First-principles data

| compound | system | theory | remark | isotropic component of the aluminum-27 hyperfine interaction [MHz] | ²⁷Al anisotropic hyperfine constant b (A∥ = a + 2b) [MHz] |
|---|---|---|---|---|---|
| AlN (aluminium nitride) | defect pair of aluminum-site yttrium and aluminum-site hafnium (YAl–HfAl), charge 0, spin 1/2, about C1 symmetry, nucleus: Al with 4 N at 1.86 to 1.90 Å, 3.14 Å from the atom with the most spin | DD-PBE0 on HSE06 geometries | the isotropic part lacks core polarization | 15.0 | 0.85 |
| alpha-aluminium oxide | aluminum-site calcium (CaAl), charge +2, spin 3/2, about C3 symmetry, nucleus: Al with 6 O at 1.82 to 1.99 Å, 3.25 Å from the atom with the most spin, mean of 3 alike | r2SCAN on HSE06 geometries | the ground state is unsure; the isotropic part lacks core polarization | -4.14 | 0.23 |